{"formula": "CdSnAg2Cl6", "sg": "R3", "xc": "r2SCAN", "lowest Γ-point phonon frequency excluding acoustic modes (imaginary reported as negative) [1/cm]": 39.73}
{"formula": "Pt2HfMgSr", "sg": "I-4m2", "xc": "PBEsol", "lowest Γ-point phonon frequency excluding acoustic modes (imaginary reported as negative) [1/cm]": 93.42, "phonon-induced electrical resistivity parallel to the basal plane at room temperature [μΩ-cm]": 27.46, "phonon-limited resistivity along the c axis at room temperature [μΩ-cm]": 39.06, "electron-phonon coupling strength λ": 0.311, "electron mean free path λ (300 K) [nm]": 6.304}
{"formula": "SnSi3", "sg": "Cm", "xc": "PBEsol", "lowest Γ-point phonon frequency excluding acoustic modes (imaginary reported as negative) [1/cm]": 53.31}
{"formula": "Zr4GeSi", "sg": "I422", "case": "-3% biaxial strain in the (100) plane", "xc": "r2SCAN", "lowest Γ-point phonon frequency excluding acoustic modes (imaginary reported as negative) [1/cm]": 137.4}
{"formula": "Ca3PBr3", "sg": "Pm-3m", "case": "-1.5% uniaxial strain along [001]", "xc": "r²SCAN+D3(BJ)", "lowest Γ-point phonon frequency excluding acoustic modes (imaginary reported as negative) [1/cm]": 40.52, "average electronic part of the relative permittivity": 4.538, "direction-averaged n(0)": 2.130}
{"formula": "L10 PtV", "case": "+2% biaxial strain in the (001) plane, other dimensions held", "xc": "MEAM (force field)", "lowest Γ-point phonon frequency excluding acoustic modes (imaginary reported as negative) [1/cm]": 326.8}
{"formula": "ZnCo2Zr", "sg": "Fm-3m", "xc": "PBEsol", "lowest Γ-point phonon frequency excluding acoustic modes (imaginary reported as negative) [1/cm]": 201.7}
{"formula": "BiRhSe", "sg": "P213", "case": "on the lattice of RhSbSe", "xc": "r2SCAN", "lowest Γ-point phonon frequency excluding acoustic modes (imaginary reported as negative) [1/cm]": 82.36}